Computed values

r2SCAN meta-GGA predicts that Co2TbSi2 in I4/mmm has a colour parameter L* of 71, a CIELAB a* of 5, a CIE b* of 1 and a metric chroma C*ab of 5.
r2SCAN meta-GGA gives Zn2Pt3Nb in P4/mmm a colour parameter L* of 81, a CIELAB a* of 2, a CIE b* of 2 and a metric chroma C*ab of 3.
r2SCAN meta-GGA predicts that Ni12Ca2Si7 in P-6 has a colour parameter L* of 77, a CIELAB a* of -1, a CIE b* of 4 and a metric chroma C*ab of 4.
r2SCAN meta-GGA predicts that MoWNb6 in Amm2 has a colour parameter L* of 80, a CIELAB a* of 1, a CIE b* of -1 and a metric chroma C*ab of 1.
r2SCAN meta-GGA predicts that YIrCuGe2 in I-4m2 has a colour parameter L* of 71, a CIELAB a* of 0.00, a CIE b* of 0.00 and a metric chroma C*ab of 1.
r2SCAN meta-GGA predicts that Rh3La2Si in R-3m has a colour parameter L* of 77, a CIELAB a* of 0.00, a CIE b* of 3 and a metric chroma C*ab of 3.
r2SCAN meta-GGA gives AlZn2PtY in Imm2 a colour parameter L* of 80, a CIELAB a* of 11, a CIE b* of 9 and a metric chroma C*ab of 14.
r2SCAN meta-GGA predicts that ThY3P4 in Cmmm has a colour parameter L* of 64, a CIELAB a* of 0.00, a CIE b* of -2 and a metric chroma C*ab of 2.
r2SCAN meta-GGA gives Ni4TaMg in F-43m a colour parameter L* of 79, a CIELAB a* of 2, a CIE b* of -7 and a metric chroma C*ab of 7.
r2SCAN meta-GGA predicts that Sn4CuPt3La2 in P-4m2 has a colour parameter L* of 76, a CIELAB a* of -3, a CIE b* of 11 and a metric chroma C*ab of 11.
r2SCAN meta-GGA gives ZnNi2Mg in I4/mmm a colour parameter L* of 80, a CIELAB a* of -1, a CIE b* of 17 and a metric chroma C*ab of 17.
r2SCAN meta-GGA predicts that Zn3CuY3 in C2/m has a colour parameter L* of 80, a CIELAB a* of 0.00, a CIE b* of 10 and a metric chroma C*ab of 10.